Computed values

Compound & Space group & Case & Theory & CBM depth below vacuum [eV] & experimental value \\
\hline
zinc-blende indium phosphide & F$\bar{4}$3m & (110) surface, d$_{slab}$ = 4.2 Å & DFT-PBEsol & 3.70 & electron affinity = 4.38 eV (single crystal, (110) face, photoelectric threshold minus gap) \\
ordered Sn$_{0.5}$Si$_{0.5}$O$_2$ & - & slab model of the (010) surface, ~10 Å slab cut parallel to the {110} planes of the tetragonal parent structure & DFT-PBE & 5.74 & - \\
wurtzite aluminum phosphide & - & (10$\bar{1}$0) surface, d$_{slab}$ = 10.0 Å & DFT-PBE & 3.89 & - \\
tantalum pentoxide & Cmmm & (010) surface, d$_{slab}$ = 6.5 Å & DFT-PBEsol & 3.77 & Ta2O5 (phase not stated): electron affinity = 3.3 eV \\